α-cristobalite SiO2(101) terminated by 4.9 non-geminal single silanol groups per nm², reaction O-MoCl4* + N2H4 → O-MoCl3(NHNH2)* + HCl (co-reactant's ligand exchange; following O-H* + MoCl5 → O-MoCl4* + HCl; the grafted Mo is bonded to one O of the surface), 1.63 nm² cell / HSE06-D3(BJ)//r2SCAN+rVV10 (remark: not checked against measurements) / precursor-state adsorption energy before reaction (negative = bound): -1.67 eV / reaction energy with both reactants and products at infinite separation: -0.66 eV / reaction energy ΔE, separated reactants → separated products, at the most favorable site found: -0.80 eV / reaction energy excluding product desorption (separated reactants to adsorbed products): -0.86 eV / energy of desorption of the gaseous product: 0.20 eV
Si(100)-(2×1) with H-Si-Si-H surface dimers, reaction Si-H* + CoCp2 → Si-Co(C5H5)* + CpH (ligand exchange on a hydrogen-ended surface), 1.18 nm² cell / rev-vdW-DF2//r2SCAN+rVV10 (remark: not checked against measurements) / precursor-state adsorption energy before reaction (negative = bound): -0.57 eV / reaction energy ΔE, separated reactants → separated products, at the most favorable site found: 0.34 eV / reaction energy excluding product desorption (separated reactants to adsorbed products): 0.12 eV